Computed values

According to SevenNet-0 (machine-learned potential), K3O4F [I4/mmm] has an energy of formation of -1.3 eV/atom.

At the r²SCAN+SOC level, orthorhombic HfZr5AuSn [Pmm2] (remark: doubtful: it includes the strain energy of another functional's geometry) shows an energy of formation of -0.4 eV/atom.

According to DFT-PBEsol, Sr3CdIn2 [P4/mmm] has an energy of formation of -0.4 eV/atom.

At the DFT-r2SCAN level, orthorhombic HfGe [Pnma] shows an energy of formation of -0.7 eV/atom.

According to DFT-PBEsol, tetragonal MgAgP [P4/nmm] has an energy of formation of -0.3 eV/atom.

According to DFT-PBEsol, orthorhombic LiAuO2 [Cmcm] has an energy of formation of -0.8 eV/atom.

At the BLYP level, monoclinic K2Pb2Se3 [C2/m] shows an energy of formation of -1.0 eV/atom.

According to DFT-HSE06, tetragonal TiZnSb [P4/nmm] has an energy of formation of -0.2 eV/atom.

At the DFT-HSE06 level, tetragonal In2ZnGeN4 [I-4] shows an energy of formation of -0.1 eV/atom.

According to optB88-vdW, monoclinic Hg2Zn4TeSSe4 [C2] (remark: doubtful: it includes the strain energy of another functional's geometry) has an energy of formation of -0.5 eV/atom.

At the DFT-r2SCAN level, PbSb2O6-type MnSb2O6 shows an energy of formation of -1.7 eV/atom.

At the PET-OMAD-S (machine-learned potential) level, rhombohedral Ga3Al5P8 [R3m] shows an energy of formation of -0.5 eV/atom.